DFT results

formula, case, method, remark, O 1s XPS binding energy shift vs. the mean over O atoms in the defect-free film [eV]
amorphous InGaZnO4 (a-InGaZnO4), "O atom (of a hydroxyl; neighbours Ga at 1.98 Å (which has 5 O), In at 2.21 Å (5 O), In at 2.54 Å (6 O); H at 0.975 Å; 0.98 Å from the defect) at interstitial H (charge +1; as a hydroxyl; nearest metals Ga at 2.5 Å, In at 2.7 Å, In at 2.8 Å, Ga at 3.1 Å and In at 3.1 Å)", r²SCAN ΔSCF, "a learned potential made the glass; without the cell's charged background, about 0.2 eV higher per unit of positive charge", 1.95